First-principles data

Compound; Symmetry; Case; Method; Remark; Result
titanium molybdenum nitride TiMoN2; #187; at 9 gigapascals; DFT-PBEsol; -; lowest Γ-point phonon frequency excluding acoustic modes (imaginary reported as negative) 257.8 cm⁻¹
tetragonal LiInO2; -; (001) in-plane biaxial strain of -1.2%; PBE+D3(BJ); -; theoretical min. direct gap 2.666 eV
Ga3AlN4; P3m1; +2% uniaxial strain along [0001]; DFT-PBEsol; -; mean atomic volume 11.6 A^3/atom
ZrTiSe4; P-3m1; -; PET-MAD-S 1.6 (machine-learned potential); doubtful: it includes the strain energy of another functional's geometry; formation energy -1.40 eV atom⁻¹